formula, space group, case, functional, result
Zr2NiAsP(11-20) slab, "P63/mmc, no. 194", 5.7 Å thick, HSE06, calculated Eg 0.0 eV
Hf3ZrFe4Cu2, "P1, no. 1", -, PET-OMat-S (machine-learned potential), mean atomic volume 15 Å³ per atom